regular germanium-germanium bond close to the Ge(001)/nitrided GeO2 interface, Ge side of interface 2, d = 1.1 Å | r2SCAN meta-GGA (remark: one site in one model; shallow levels aren't counted) | equilibrium charge state for any Fermi level position in the Ge gap 0.00 e